Computed values

platinum manganese in P4/mmm, tetragonal, element: Pt / r2SCAN, with a core hole / site-averaged platinum 4f7/2 XPS binding energy calculated with a core hole 72.15 eV / site-to-site spread in Pt 4f7/2 binding energy (max − min) 0.00 eV
alpha-yttrium pyrosilicate in P-1, triclinic / evGW0 from r2SCAN / lowest direct quasiparticle bandgap at the evGW₀ level 8.10 eV
B₃NiW₃ in Cmcm, orthorhombic / DFT (r2SCAN) / particle elongation (Gibbs–Wulff construction) 1.06 / Wulff shape flatness 1.03 / area fraction of the dominant facet family in the Wulff shape 30 % / surface energy weighted by Wulff facet area fractions 3.149 J/m2 / E_form (5 nm NP) -0.183 eV/atom / sphericity of the equilibrium crystal shape 0.94
Ba₂CdS₃ in Pnma, orthorhombic / r2SCAN+rVV10 / m*_DOS,e 0.57 m_e / valence-band DOS effective mass 1.73 m_e / minimum CB to CB+1 separation ΔE_min around the CBM 0.02 eV / m*e along the lightest axis 0.35 m_e / m*e along the heaviest axis 0.92 m_e / magnitude of the exchange splitting of the conduction band edge 0.00 eV
HfZr3N2 in P-3m1 / DFT-PBEsol / shear modulus G 49 GPa / E 132 GPa
YMgPd in P-62m / DFT (r2SCAN) / total magnetic moment per atom 0.00 μB/atom
LuRhO3 in Pnma, neutral O vacancy, O-rich / DFT (r2SCAN) / E_f 3.83 eV
CoGeNb₄ in P4/mcc, tetragonal / DFT (r2SCAN) / formation enthalpy -0.27 eV/atom
SrSn2Br6 in C2/m / rev-vdW-DF2 / calculated bandgap energy 2.62 eV
YbB12 in Fm-3m, (311) surface / r2SCAN+rVV10 / specific surface energy 3.09 J/m2
eta-NTi₄Zn₂ / DFT (r2SCAN) / shear modulus G 72 GPa / E 186 GPa
Be₁₅CdS₈Se₈ in Fmm2, orthorhombic / r2SCANh / cell volume per atom 16.3 Å^3/atom
Te2O5 in P21 / HSE06+D3 / formation enthalpy -0.93 eV/atom
Co₃Pb₅Si in C2/m, monoclinic / DFT (r2SCAN) / total magnetic moment per atom 0.23 μB/atom
GaMg₃₂Pt₁₆Sn₁₅ in Fmm2, orthorhombic / DFT (r2SCAN) / cell volume per atom 19.4 Å^3/atom
NiCuZn2 in P4/mmm, (001) surface, no spin / DFT (r2SCAN) / specific surface energy 1.43 J/m2
(101) AuCa₃ surface in Pnma, orthorhombic / DFT (r2SCAN) / specific surface energy 0.61 J/m2
Sc2GeO5 in C2/c / DD-r2SCANH with spin-orbit coupling / calculated bandgap energy 7.56 eV
SrNiIn4 in Cmcm / r2SCAN+rVV10 / bulk modulus B 60 GPa
Cu₄Ge₄La₃ in Immm, orthorhombic / r2SCAN+rVV10 / formation enthalpy -0.64 eV/atom
(110) NiO₅Ti₂ surface in Cmcm, orthorhombic / DFT (r2SCAN) / *H₂O adsorption energy ΔE from r2SCAN -0.87 eV / *NH₃ adsorption energy ΔE from r2SCAN -1.11 eV / r2SCAN adsorption energy difference (H₂O minus NH₃) 0.238 eV
(120) PZr₃ surface in P4₂/n, tetragonal / DFT-PBEsol / work function 3.61 eV
Gd2Ni2O5 in P4/mmm / r2SCAN+U / shear modulus G 58 GPa / E 153 GPa
iridium(IV) sulfide in P-3m1, trigonal / DFT (r2SCAN) / ρ 8.05 g/cm^3 / energy above the lowest-energy combination of other phases 142 meV/atom / E_coh 4.70 eV/atom / electronic density of states at the Fermi level N(EF) 0.47 per eV per atom; vs experiment: IrS2 (Pnma): cohesive energy = 4.77 eV per atom; IrS2 (orthorhombic, Pnma): density = 8.43 g/cm³